| crystal | symmetry | system | method | remark | surface energy γ [J m⁻²] |
|---|---|---|---|---|---|
| YPdAuIn | F-43m | (110) surface, slab thickness = 4.8 Å | vdW-DF3-opt2 | doubtful: it includes the strain energy of another functional's geometry | 1.13 |
| SrPdTe | P-6m2 | (11-20) surface, slab thickness = 4.6 Å | HSE06 | doubtful: it includes the strain energy of another functional's geometry | 0.63 |
| W2IrRh | I4/mmm | (100) surface, 7.7 Å film | rMS-RPBEl | doubtful: it includes the strain energy of another functional's geometry | 3.53 |
| Co₃Ni₂Si₅ | P4/mmm | (110) surface, slab thickness = 3.9 Å | PET-OMat-S (machine-learned potential) | - | 0.90 |